Calculated properties

Task: estimate the r2SCAN result for ordered Ta2.5Nb0.5Sb (space group P-4m2) ((001)-plane biaxial strain: -1%).
Answer: theoretical band gap 0.00 eV

Task: estimate the LDA result for spinel cadmium aluminate (space group Fd-3m).
Answer: theoretical minimum direct energy gap 2.771 eV

Q: What does PBEsol give for copper chromium disulfide (CuCrS2) (space group R3m) (+3% (0001) biaxial strain, out-of-plane dimension fixed) (remark: without LO-TO splitting)?
A: The highest optical phonon frequency at Γ is 376 cm-1.

Q: What does PBEsol give for TiMoN2 (space group Pmm2) (remark: doubtful)?
A: The electronic DOS in a window of about ±0.2 eV centered on the Fermi energy is 0.081 states/eV per atom.

Q: What does revPBE give for PbZn5S6 (space group P3m1)?
A: The CBM effective mass is 1.00 mₑ.

Q: What does GFN1-xTB (tight binding) give for NiSi2 (space group Fm-3m) (+2.25% shear strain between [001] and [110])?
A: The strain energy Es is 0.333 meV per atom and the σ_shear is 0.352 GPa.

Q: What does MACE-MPA-0 (machine-learned potential) give for PbHg4Se5 (space group Imm2)?
A: The cell volume per atom is 32.9 Å³/atom.

Q: What does SCAN give for cubic cesium lead chloride?
A: The E_form is -1.74 eV/atom.

Task: estimate the PBE result for AuFeOTe (space group Cmme).
Answer: E_form -0.30 eV/atom

Task: estimate the PBE0@PBE result for NaTaS3 (space group R3m) (at 2 GPa).
Answer: theoretical band gap 1.81 eV

Q: What does r2SCAN give for WMo3Si8 (space group C2/m) (-1.6% biaxial strain in the (001) plane)?
A: The lattice constant a is 8.313 Å, the b-axis length is 3.155 Å, the cell parameter along the c axis is 12.46 Å, the theoretical density is 7.377 g/cm³, the average nearest-neighbor distance ⟨dNN⟩ is 2.558 Å and the shortest Si nearest-neighbour distance is 2.548 Å.

Q: What does SevenNet-l3i5 (machine-learned potential) give for Hf2SnSiO8 (space group I-4m2) ((001)-plane biaxial strain: +3%)?
A: The cell volume per atom is 12.7 Å³/atom.

Task: estimate the PET-OMAD-S (machine-learned potential) result for W4Mo (space group R-3m) (-1% biaxial strain in the (0001) plane) (remark: without LO-TO splitting).
Answer: highest optical phonon frequency at Γ 232 cm-1

Task: estimate the PBE+D3(BJ) result for Zr2Pd3AlCl2 (space group I-4m2).
Answer: electronic DOS in a window of about ±0.2 eV centered on the Fermi energy 0.533 states/eV per atom

Task: estimate the r2SCAN result for RbN2 (space group I4/mmm) (+0.75% biaxial strain in the (100) plane).
Answer: theoretical band gap 0.00 eV

Q: What does rSCAN give for Cd2SSe (space group R3m)?
A: The theoretical band gap is 1.16 eV.